Simulation summary

According to r2SCAN, the AgPdBa$_2$ (211) surface (Fm$\bar{3}$m, No. 225) has an E$_{vac}$ − E$_F$ of 2.2 eV.
According to VASP (PBEsol with hybrid band edges), zinc-doped GaAs (10^20.4 cm⁻³) codoped with oxygen (10^15 cm⁻³) and grown at T = 475 °C with anion share 0.9 has a log₁₀ of the valence-band hole concentration in cm⁻³ of 19.95, a log₁₀(compensating charge density/cm⁻³) of 19.79 and a dopant supersaturation of 0.383 eV.
At the r2SCAN+rVV10 level, the Cd$_2$TlCl$_7$ (0001) surface (R$\bar{3}$m, No. 166) shows a specific surface energy of 0.1 J/m2.
According to r2SCAN, ordered Cs$_{0.5}$Na$_{0.5}$Pd$_2$Si$_2$ (Amm2, No. 38) has an average volume per atom of 22 Å3/atom.
According to r2SCAN+rVV10, PdNiO$_4$ (P2/c, No. 13) has a formation energy per atom of -0.7 eV/atom.
According to PBEsol, the MoC–HfO$_2$–SiO$_2$ trilayer (HfO$_2$ thickness 1.2 nm, SiO$_2$ thickness 0.4 nm, cap-plane Al count 2, O-plane N count 1) has an interfacial work of separation of 6.57 J/m2.
According to PBE, the trigonal BaSi$_2$ (10$\bar{1}$1) surface (P$\bar{3}$m1, No. 164) has a specific surface energy of 0.5 J/m2.
At the r2SCAN level, PrPaO4 (P4/mmm) (remark: 4f moments left out) shows a magnetic moment per atom of 0.0 μ_B/atom.
At the DFT code (PBEsol) level, SiO2: α-quartz with 2 O and 2 H added, structure 861851 shows a net change in energy since the start of 0.17 eV.
At the r2SCAN+rVV10 level, cotunnite (PbCl$_2$) shows a magnetic moment per atom of 0.0 μ_B/atom.
At the DFT code (PBEsol) level, HfO2: monoclinic HfO2 with 1 Cu, 1 F and 1 H added, and 1 O removed, in charge state +1, structure 1bc4ba shows a net change in energy since the start of -1.66 eV.
According to r2SCAN+rVV10, Re$_4$AgLi$_3$O$_8$F$_{16}$ (Pmm2, No. 25) has an average volume per atom of 13 Å3/atom.